DFT results

WC run on CdBiS2Cl, two-dimensional (2D) nanosheet finished: conduction band minimum below the vacuum level = 4.63 eV
HSE06@PBE run on WAsBr, two-dimensional (2D) nanosheet, +1% biaxial strain in its plane (remark: doubtful) finished: conduction band minimum below the vacuum level = 4.66 eV
PBEsol run on Sb2SeTe2, two-dimensional (2D) nanosheet, +3.6% biaxial strain in its plane (remark: doubtful) finished: conduction band minimum below the vacuum level = 4.68 eV
PBEsol run on ZrTiS6, two-dimensional (2D) nanosheet, +4.5% biaxial strain in its plane (remark: doubtful) finished: conduction band minimum below the vacuum level = 5.17 eV
r2SCAN+D3(BJ) run on Ga4SeS5, sheet finished: conduction band minimum below the vacuum level = 3.64 eV
HSEsol run on tungsten disulphide (WS2), two-dimensional (2D) nanosheet, on the lattice of WSe2 finished: conduction band minimum below the vacuum level = 4.65 eV
r2SCAN run on Sc2Se2Te, two-dimensional (2D) nanosheet finished: conduction band minimum below the vacuum level = 4.84 eV
HSE06 run on HfZrS3Se, two-dimensional (2D) nanosheet finished: conduction band minimum below the vacuum level = 5.04 eV
LDA run on BiSbSe3, two-dimensional (2D) nanosheet, +2.4% biaxial strain in its plane (remark: doubtful) finished: conduction band minimum below the vacuum level = 5.63 eV
WC run on ZrS2, sheet, +1.5% uniaxial strain along a shortest lattice vector, other dimensions held finished: conduction band minimum below the vacuum level = 5.28 eV
rSCAN run on Hf2Zr2Se4Te3S, two-dimensional (2D) nanosheet finished: conduction band minimum below the vacuum level = 5.03 eV
LDA run on ZrSn2S6, sheet, on the lattice of ZrSn2Se6 finished: conduction band minimum below the vacuum level = 6.03 eV
PBE+D3(BJ) run on Sn3S4Se2, sheet, +1.5% uniaxial strain in its plane, at right angles to a shortest lattice vector finished: conduction band minimum below the vacuum level = 5.19 eV
HSE06 run on gallium(II) selenide (GaSe), two-dimensional (2D) nanosheet finished: conduction band minimum below the vacuum level = 3.65 eV
HSE06 run on MgZnAsCl, two-dimensional (2D) nanosheet (remark: doubtful) finished: conduction band minimum below the vacuum level = 3.60 eV
PBE run on indium oxychloride (InOCl), two-dimensional (2D) nanosheet, +2.4% biaxial strain in its plane finished: conduction band minimum below the vacuum level = 5.44 eV
r2SCAN+D3(BJ) run on calcium chloride (CaCl2), two-dimensional (2D) nanosheet, +1.5% uniaxial strain in its plane, at right angles to a shortest lattice vector finished: conduction band minimum below the vacuum level = 2.12 eV
r2SCAN run on BiSbSeTe2, sheet, +3% uniaxial strain in its plane, at right angles to a shortest lattice vector finished: conduction band minimum below the vacuum level = 4.68 eV
LDA run on Si3C5, sheet, -1.6% biaxial strain in its plane (remark: doubtful) finished: conduction band minimum below the vacuum level = 4.57 eV
PBE run on TiPtS2Te2, sheet, on the lattice of ZrPtS2Te2 (remark: doubtful) finished: conduction band minimum below the vacuum level = 4.59 eV
LDA run on Sn2SSe3, two-dimensional (2D) nanosheet (remark: doubtful) finished: conduction band minimum below the vacuum level = 5.61 eV
PBEsol run on ScGe2SbSe5, two-dimensional (2D) nanosheet, +1.5% biaxial strain in its plane (remark: doubtful) finished: conduction band minimum below the vacuum level = 4.40 eV
HSE06@PBE run on GeBi2Se2Te2, two-dimensional (2D) nanosheet (remark: doubtful) finished: conduction band minimum below the vacuum level = 4.79 eV
PBEsol run on Ge2PBr, two-dimensional (2D) nanosheet, -2.4% biaxial strain in its plane finished: conduction band minimum below the vacuum level = 4.36 eV